DFT results

Formula; Case; Functional; Remark; Trap level E_t(+3/+2) referenced to E_V of orthorhombic Hf0.5Zr0.5O2 [eV]
V_O with NH added near the interface of o-Hf0.5Zr0.5O2(100) on a-SiO2; 0.3 Å beyond interface 1, inside orthorhombic Hf0.5Zr0.5O2; HISS; "one site in one model; a metastable level in HSE06; the passivant doesn't stay bonded at the defect; a nearby site is lower; a lower state of another sort isn't counted; includes a wider rearrangement of the stack; its depth differs with its charge; the same calculation in HSE06 missed its lab check"; 2.85